Computed values

formula	space group	method	calculated band gap E_g [eV]
Bi6SeO12	R-3	G0W0 with spin-orbit coupling	3.17
AlGeTe	R-3m, No. 166	DD-r2SCANH with spin-orbit coupling	1.29
SiP₂O₇	P6₃/m, No. 176	DFT-HSE06	8.27
V₅B₂HS	I4/mcm, No. 140	DFT-r2SCAN	0.00
AgGePH₃I₃	Cc, No. 9	DFT-HSE06	2.32
RbGa₃Te₄	Pbam, No. 55	r2SCAN+rVV10	1.01
EuAg₁₅BeAl₇B₈O₃₂	P1, No. 1	DFT-r2SCAN	0.00
Cu₃ZnScTe₄	P-43m, No. 215	DFT-HSE06	2.00